- CN4Nb5 [R-3m], under 9 GPa pressure: GGA-PBEsol DOS within ~0.2 eV of E_F 0.419 states/eV per atom